| Formula | Symmetry | System | Theory | Remark | Result |
|---|---|---|---|---|---|
| substitutional fluorine impurity (F_O) in low-density (5.53 g cm⁻³) amorphous InGaZnO4 | - | - | HSE06 (relaxed in HSE06) | a learned potential made the glass; not checked against measurements; some of its traps are shallow in r2SCAN, and may ionise in a larger cell | standard deviation over sites of the transition level (+1/-1) 0.26 eV |
| freestanding (001)-oriented HfO2 thin film 6 cation layers thick, cut from the ferroelectric orthorhombic Pca2_1 phase | - | bulk polarization along c, both surfaces with 2 NH3 adsorbed apiece per 26 Å² cell, surface polarity assigned as cleaved | r2SCAN+rVV10 | not checked against measurements; the film left that phase as it relaxed, and what it became depends on the search | mean bond length in cation layer 1 (counted from the polarization's positive face) 2.134 Å; mean bond length in cation layer 2 (counted from the polarization's positive face) 2.108 Å; mean bond length in cation layer 3 (counted from the polarization's positive face) 2.111 Å; mean bond length in cation layer 4 (counted from the polarization's positive face) 2.111 Å; mean bond length in cation layer 5 (counted from the polarization's positive face) 2.108 Å; mean bond length in cation layer 6 (counted from the polarization's positive face) 2.134 Å |
| Ga vacancy with added 3 H near the interface of amorphous SiO2 on amorphous InGaZnO4 (model 2) | - | in the amorphous InGaZnO4, 2.4 Å away from interface 1 | HSE06 | one site in one model; includes a wider rearrangement of the stack; not checked against measurements | passivation reaction energy (negative if exothermic) exchanging atoms with H2 molecules (Fermi level at mid-gap of amorphous InGaZnO4) -5.65 eV |
| an N dangling bond (backed by two Si and one Ga) near the interface of Si3N4 on the polar faces of Al0.25Ga0.75N | - | 1.1 Å into the amorphous Si3N4 from interface 1, the metal face, (0001), of Al0.25Ga0.75N against Si3N4 | HSE06 | one site in one model; this method missed its lab check; includes rebonding | mass-weighted displacement ΔQ between the charge states (+1/0) 3.7 amu^½ Å |
| non-crystalline Ga-Zn oxide of metal composition Ga:Zn = 1:2 | - | O atom (bonded to 2 Ga and 2 Zn; 2.68 Å from the defect) at interstitial H (charge -1; as H on metal; nearest metals Zn at 1.6 Å, Zn at 1.8 Å, Ga at 2.8 Å, Ga at 2.9 Å and Ga at 3.1 Å) | r2SCAN | not checked against measurements; a learned potential made the glass; usually not the lowest form at this charge; without the cell's charged background, about 0.2 eV higher per unit of positive charge; with the core hole its sign may differ | initial-state O 1s binding-energy shift (relative to its element's mean in the defect-free film) 0.03 eV; initial-state O 1s binding-energy shift (relative to the same atom without the defect) -0.23 eV |
| clean W(110) surface | - | reaction Ru(EtCp)2 → C14H17Ru* + H* (by C-H scission; Ru(EtCp)2 = bis(ethylcyclopentadienyl)ruthenium) at a full inhibitor layer of bis(dimethylamino)dimethylsilane (bound by SiMe2(NMe2)2 → SiC4H12N* + C2H6N*; 1.3 per nm²), 1.48 nm² periodic slab, gas held at 10 Pa | transition-state theory on rev-vdW-DF2//r2SCAN+rVV10 | not checked against measurements; an unconfirmed saddle; the inhibitors move aside, over an unknown barrier; with estimated vibrations | Arrhenius activation energy of the reaction from the adsorbed state (250 °C) 1.16 eV; log10 of the rate constant of the reaction from the adsorbed state in s⁻¹ (250 °C) 1.5; log10 of the reverse rate constant in s⁻¹ (250 °C) 4.4; log10 of the reaction probability per collision (250 °C) -11.8 |
| zinc blende AlN with Cr on 41.7% of the cation sites | - | stress-free, one quasi-random Al28Cr20N48 cell | r2SCAN | not checked against measurements; an electronic state is unsure; a structure has almost no gap, so the k-mesh may be too coarse | energy relative to the wurtzite phase -6.8 meV per formula unit |
| clean Ru(0001) surface | - | reaction Ru(EtCp)(dmpd) → C14H19Ru* + H* (by C-H scission; Ru(EtCp)(dmpd) = (2,4-dimethylpentadienyl)(ethylcyclopentadienyl)ruthenium), cell footprint 1.01 nm² | rev-vdW-DF2//r2SCAN+rVV10 | not checked against measurements | reaction energy (from the separated reactants to the adsorbed products, with the surface annealed) -2.00 eV |
| α-cristobalite SiO2 cut along the (101) plane and hydroxylated to 4.9 Q³ Si–OH groups per nm² | - | etch step (*O)3Si(OH) + H3PO4(g) → (*O)2Si(OH)(OPO(OH)2) + *OH (H3PO4 breaking the Si-O back bond), computational cell spanning 1.63 nm² in the surface plane | transition-state theory on HSE06-D3(BJ)//r2SCAN+rVV10 with a ωB97M-V cluster correction | r2SCAN+rVV10 missed its lab check on barriers | log10 of the rate of crossing the barrier in s⁻¹ (from the gas at 1 Torr, per free site, 250 °C) -1.0; log10 of the rate of crossing the barrier in s⁻¹ (from the gas at 1 Torr, per free site, 600 °C) -0.8; log10 of the rate constant of crossing the barrier in s⁻¹ (from the adsorbed state, 25 °C) -9.7; log10 of the rate constant of crossing the barrier in s⁻¹ (from the adsorbed state, 250 °C) -0.3; log10 of the rate constant of crossing the barrier in s⁻¹ (from the adsorbed state, 600 °C) 4.7 |
| Cu | Fm-3m | cleavage through a sheet of interstitial He in the (111) plane, 4.52 He per nm² or 1 per 4 primitive cells of the plane, neutral cell, cut between atomic planes 2.06 Å apart | r2SCAN | the guests' form in the crystal is probably only metastable | rigid separation energy (at a rigid opening of 2.2 Å) 1.260 J/m²; rigid separation energy (rigidly separated, far apart) 1.446 J/m² |
| gaseous Mg(SiMe3)2 | - | - | PBE0-D3(BJ) | - | Mg-Si distance (centre to ligand) 2.616 Å; intrinsic atomic orbital charge on the central Mg 1.06 e; Bader charge on the central Mg 1.34 e |
| Ga dangling bond (backed by three As) with added H near the interface of HfO2 on GaAs(110) | - | d = 0.9 Å from interface 2 into GaAs, lower GaAs(110)/HfO2 interface | HSE06 | one site in one model; a lower structure may be missing; not checked against measurements | binding energy (positive if bound) relative to a free H atom (charge 0 before and after) 3.04 eV; binding energy (positive if bound) relative to a free H atom (Fermi level at the VBM of GaAs) 1.92 eV; binding energy (positive if bound) relative to a free H atom (Fermi level at mid-gap of GaAs) 2.55 eV; binding energy (positive if bound) relative to a free H atom (Fermi level at the CBM of GaAs) 2.93 eV |